DFT results

## Fe3Ta2Y (P4/mmm)
r²SCAN results
states at the Fermi level: 0.43 per eV per atom

## Ti3IrAl2C (Fd-3m)
r²SCAN results
electrons per atom (filled shells, Ti 3d): 2.8
band centre from the Fermi level (filled shells, Ti 3d): -1.90 eV
electrons per atom (filled shells, Ir 5d): 8.1
band centre from the Fermi level (filled shells, Ir 5d): -3.36 eV
electrons per atom (filled shells, Al 3p): 2.4
band centre from the Fermi level (filled shells, Al 3p): -3.31 eV

## P3W2 (C2/m)
r²SCAN results
permittivity at 633 nm (ε1): 8.2
permittivity at 633 nm (ε2): 16

## alpha-NiMoO4 (C2/m)
HSE06 results
theoretical band gap: 4.1 eV
measured: optical gap = 2.81 eV (powder, UV-Vis diffuse reflectance)

## Co2In3Ti3 (P-62m)
r²SCAN results
field gradient Vzz (Ti): 3.71 ×10²¹ V/m²
field gradient's asymmetry (Ti): 0.23
quadrupole coupling size (Ti): 22.2 MHz
highest NQR line (Ti): 4.72 MHz
field gradient Vzz (Co): 2.61 ×10²¹ V/m²
field gradient's asymmetry (Co): 0.00

## KLaNaNbO5 (P4/nmm)
r²SCAN results
bulk modulus: 79 GPa

## Cs2AgHgF6 (I4/mmm)
r²SCAN results
electron density of states mass: 5.1 m_e
effective density of conduction states at 300 K: 2.9e+20 per cm³
distance to the next conduction band of its spin: 2.12 eV
hole mass: 2.0 m_e
hole density of states mass: 3.6 m_e
effective density of valence states at 300 K: 1.7e+20 per cm³

## O6PaScSr2 (P21/c)
r²SCAN results
field gradient Vzz (Sr): -5.00 ×10²¹ V/m²
field gradient's asymmetry (Sr): 0.24
quadrupole coupling size (Sr): 36.8 MHz
highest NQR line (Sr): 6.11 MHz
field gradient Vzz (Sc): 0.57 ×10²¹ V/m²
field gradient's asymmetry (Sc): 0.38